Computed values

Task: estimate the r²SCAN result for interstitial Be at the threading screw (c-type) dislocation in hexagonal AlN (P6_3mc, hexagonal) (screw dislocation, b = [0001], line parallel to b, lowest-energy core configuration found, 1 defect per 10.0 Å of dislocation length).
Answer: shortest interatomic distance from Be in the bulk crystal (charge state +2) 1.66 angstrom and Löwdin atomic charge on Be in the bulk (q = +2) 1.62 e

Task: estimate the r²SCAN result for Be on Si's site at the 90° Shockley partial in Si (Fd-3m) (Burgers vector 1/6⟨112⟩, line along ⟨110⟩, glide plane (111), core structure: glide set, with the single-period reconstruction, one defect per 15.4 Å of line).
Answer: distance between Be and its closest neighboring atom at the core, charge 0 2.18 angstrom, Löwdin charge on Be at the dislocation core in charge state 0 1.32 e, separation between the most favourable binding site and the centre of the dislocation core in charge state 0 1.6 angstrom and excess Voronoi cell volume in the defect-free core at its preferred segregation site (charge state 0) -1.2 %

Task: estimate the r²SCAN result for an extra Be atom in fluorosilicate glass (SiOF) with 7% F (charge +1, mean over cells' lowest sites) (remark: this method missed its lab check; the glass is a bond-switching model).
Answer: first-neighbour distance of the Be atom 1.44 angstrom